Computed values

DFT-HSE06 gives a germanium vacancy close to the Ge(001)/Al<sub>2</sub>O<sub>3</sub> interface (in Ge, 4.7 Å from interface 1 (upper Ge(001) face in contact with Al<sub>2</sub>O<sub>3</sub>), site coordinated by 4 Ge) (remark: one site in one model; one charge is only metastable; not converged with the cell's size; this method missed its lab check; includes rebonding) a vertical level above valence band of Ge (charge -1 to -2) of 0.37 eV, a relaxation energy after the vertical transition (charge -1 to -2) of 0.49 eV, a vertical level above valence band of Ge (charge -2 to -1) of 0.02 eV and a mass-weighted displacement ΔQ between the charge states (-1/-2) of 7.6 amu^½ Å.